ordered Ta0.5Nb0.5C [R-3m, No. 166], dilute Po dopant / r²SCAN / heat of solution of Po on Nb's site 6.83 eV / heat of solution of Po on Nb's site at saturation 6.83 eV / change of volume by one atom of Po on Nb's site 9.5 Å³
Ag2Au2Pd [C2/m, No. 12], slab: large / RPBE / adsorption energy of H by RPBE 0.03 eV / adsorption energy of S by RPBE -0.371 eV / adsorption energy of H less that of S by RPBE 0.40 eV
HfS4Sr2 [Pbam, No. 55] / HSE06 / calculated band gap 2.40 eV
cubic sodium tetraselenophosphate / r²SCAN / electronic permittivity by r2SCAN 4.82